Calculated properties

DD-RSH-CAM predicts that Br on S's site in Ge4Se3S (P-1) (an ordered alloy) (remark: a further charge may be stable; this method missed its lab check) has a most positive stable charge state of 1 e and a lowest charge state that is stable of 0.00 e. r²SCAN with HSE06 band edges gives a P atom occupying an Al lattice site in ordered AlSb0.125As0.875 (F-43m) (an ordered alloy, on the 16e site with 3 As + 1 Sb neighbours at a mean 2.49 Å) a most positive stable charge state of 2 e and a lowest charge state that is stable of 0.00 e. DD-RSH-CAM gives an I atom occupying an As lattice site in ordered In0.75Al0.25As (P-43m) (an ordered alloy) a most positive stable charge state of 2 e and a lowest charge state that is stable of 0.00 e. DD-RSH-CAM predicts that an Au atom occupying an Al lattice site in ordered Sc0.125Al0.875N (Cm) (an ordered alloy, on the 2a site with 4 N neighbours at a mean 1.91 Å) (remark: the carriers may be the host's own; a charge may not be stable; a further charge may be stable) has a most positive stable charge state of 4 e. HSE06 predicts that a Rh atom occupying an Al lattice site in ordered Ga0.875Al0.125As (F-43m) (an ordered alloy) (remark: a lower state may be missing) has a most positive stable charge state of 1 e. DD-RSH-CAM gives an interstitial H atom in ordered Ga0.5Al0.5Sb (P-4m2) (an ordered alloy) (remark: a lower state may be missing; this method missed its lab check) a most positive stable charge state of 1 e and a lowest charge state that is stable of -1 e. r²SCAN with HSE06 band edges gives a Pt atom occupying a Ga lattice site in ordered Ga0.125Al0.875N (Cm) (an ordered alloy) (remark: a charge may not be stable) a most positive stable charge state of 3 e. DD-RSH-CAM gives a Nb atom occupying an Al lattice site in ordered Ga0.75Al0.25P (P-43m) (an ordered alloy) (remark: a charge may not be stable) a most positive stable charge state of 2 e and a lowest charge state that is stable of -1 e. HSE06 gives an interstitial Pd atom in CuAu-ordered Ga0.5Al0.5As (P-4m2) (an ordered alloy) (remark: a lower state may be missing; a further charge may be stable; a charge may not be stable; this method missed its lab check) a most positive stable charge state of 1 e and a lowest charge state that is stable of 0.00 e. HSE06 gives a Ba atom occupying a Mg lattice site in ordered Mg0.5Zn0.5O (Pmc2_1) (an ordered alloy) a most positive stable charge state of 1 e and a lowest charge state that is stable of 0.00 e. DD-RSH-CAM gives a Mg atom occupying an Al lattice site in ordered In0.5Al0.5P (P-4m2) (remark: this method missed its lab check) a most positive stable charge state of 0.00 e and a lowest charge state that is stable of -1 e. HSE06 gives an Ir atom occupying a Hf lattice site in 1T-HfS2 (remark: a further charge may be stable) a most positive stable charge state of 0.00 e and a lowest charge state that is stable of -1 e. r²SCAN+rVV10 with HSE06 band edges predicts that an interstitial Cl atom in rhombohedral Bi2Se3 (remark: a lower state may be missing; this method missed its lab check) has a most positive stable charge state of 1 e. dielectric-dependent range-separated hybrid r²SCAN predicts that B adatom on free-standing monolayer 2H-MoSe2 has a maximum stable charge state of 1 e and a stable charge state, min. of -1 e. r²SCAN with HSE06 band edges gives an interstitial Cr atom in α-CaF2 (remark: a lower state may be missing; a further charge may be stable; the carriers may be the host's own; a charge may not be stable) a most positive stable charge state of 4 e. DD-RSH-CAM gives a Si atom occupying a Sb lattice site in ordered AlSb0.75As0.25 (P-43m) (an ordered alloy) (remark: this method missed its lab check) a most positive stable charge state of 0.00 e and a lowest charge state that is stable of -1 e. r²SCAN with HSE06 band edges predicts that a Pb atom occupying a Nb lattice site in B-Nb2O5 (C2/c) (remark: this method missed its lab check) has a most positive stable charge state of 1 e and a lowest charge state that is stable of -3 e. DD-RSH-CAM predicts that Hf on Pb's site in galena (PbS) (Fm-3m) (remark: a further charge may be stable; this method missed its lab check) has a most positive stable charge state of 2 e and a lowest charge state that is stable of 0.00 e. DD-RSH-CAM gives a Sr atom occupying a La lattice site in rhombohedral AlLaO3 (R-3c) (remark: a lower state may be missing; a further charge may be stable; this method missed its lab check) a most positive stable charge state of 1 e and a lowest charge state that is stable of -1 e. HSE06 gives a Zr atom occupying an In lattice site in ordered In0.25Al0.75As (P-43m) (an ordered alloy) (remark: a further charge may be stable; this method missed its lab check) a most positive stable charge state of 1 e and a lowest charge state that is stable of 0.00 e. DD-RSH-CAM gives an interstitial B atom in Bi3SbTe6 (R-3m) (an ordered alloy) (remark: a lower state may be missing; a charge may not be stable; a further charge may be stable; this method missed its lab check) a most positive stable charge state of 3 e. DD-RSH-CAM gives a F atom occupying a Te lattice site in 2H-MoTe2 (remark: this method missed its lab check) a most positive stable charge state of 1 e and a lowest charge state that is stable of 0.00 e. DD-RSH-CAM gives an Au atom occupying a Ga lattice site in zinc-blende GaSb (F-43m) a most positive stable charge state of 0.00 e and a lowest charge state that is stable of -2 e. HSE06 predicts that a Na atom occupying a Zn lattice site in ordered Mg0.25Zn0.75Se (P-43m) (an ordered alloy) (remark: a lower state may be missing; a charge may not be stable; a further charge may be stable; not checked against measurements) has a most positive stable charge state of 1 e. DD-RSH-CAM gives a B atom occupying a P lattice site in zinc-blende AlP a most positive stable charge state of 1 e. DD-RSH-CAM predicts that a K atom occupying a Sc lattice site in cubic O3Sc2 (on the 8a site with 6 O neighbours at a mean 2.12 Å) has a most positive stable charge state of 2 e and a lowest charge state that is stable of -2 e. DD-RSH-CAM gives a F atom occupying a Te lattice site in zinc-blende CdTe (F-43m) (remark: this method missed its lab check) a most positive stable charge state of 1 e and a lowest charge state that is stable of -1 e. DD-RSH-CAM gives an interstitial F atom in bixbyite La2O3 (remark: a lower state may be missing; the guest may have taken a host atom's site; this method missed its lab check) a most positive stable charge state of 1 e. HSE06 gives a Be atom occupying an Al lattice site in ordered AlSb0.5As0.5 (P-4m2) (an ordered alloy) (remark: not checked against measurements) a most positive stable charge state of 0.00 e and a lowest charge state that is stable of -1 e. HSE06 predicts that interstitial Ru in rutile MgF2 (P42/mnm) (remark: a lower state may be missing; a further charge may be stable; the carriers may be the host's own; a charge may not be stable; this method missed its lab check) has a most positive stable charge state of 4 e. HSE06 gives a Zr atom occupying a Zn lattice site in ordered ZnSe0.25S0.75 (P-43m) (an ordered alloy) a most positive stable charge state of 2 e and a lowest charge state that is stable of 0.00 e. DD-RSH-CAM gives a Cl atom occupying a P lattice site in ordered In0.25Al0.75P (P-43m) (an ordered alloy) (remark: a further charge may be stable) a most positive stable charge state of 2 e and a lowest charge state that is stable of 0.00 e.